Computed values

crystal, case, functional, remark, result
the gas-phase dissociative electron attachment e⁻ + HfOI → HfI⁻ + O, -, r2SCAN-D4//ωB97X-D3(BJ), not checked against measurements, minimum energy thermochemically required for the reaction at 0 K 7.01 eV
wurtzite AlN with B on 16.7% of the cation sites and Lu on 16.7% of the cation sites, "stress-free, one quasi-random Al32B8Lu8N48 cell", DFT (LDA), the same calculation in r2SCAN+rVV10 missed its lab check, thickness coupling coefficient kt² 13.3 %
"methyl-terminated amorphous SiO₂ with residual OH (2.8 Si-CH₃ and 1.4 OH per nm²), a model of SiOCH", "reaction O-H* + benzaldehyde → O-(benzaldehyde·H)*, in-plane cell area 1.45 nm², pressure of the gas 10 Pa", transition-state theory on HSE06-D3(BJ)//r2SCAN+rVV10, "r2SCAN+rVV10 missed its lab check on sticking probabilities; a lower, reacted state exists; one patch of a glass that a learned potential made; the product can fall back, so it assumes a further step that takes 1 s; the slab may have a lower form", "log10 of the site-normalised net rate (s⁻¹) at 150 °C, parallel reactions not considered -11.2; log10 of the site-normalised net rate (s⁻¹) at 250 °C, parallel reactions not considered -9.4; log10 of the site-normalised net rate (s⁻¹) at 350 °C, parallel reactions not considered -9.6; log10 of the site-normalised net rate (s⁻¹) at 450 °C, parallel reactions not considered -10.2"
reaction Rh(EtCp)(chd)* → Rh(cyclo[CH2CHCHCHCHCH])(EtCp)* + H* on Rh(211), "chd: 1,3-cyclohexadiene", r2SCAN+rVV10//rev-vdW-DF2, the same calculation in rev-vdW-DF2 missed its lab check; the slab's lower magnetic state isn't used; further bonds break past the saddle, activation energy from the adsorbed reactant 0.56 eV; transition-state energy relative to the gas-phase reactant -3.68 eV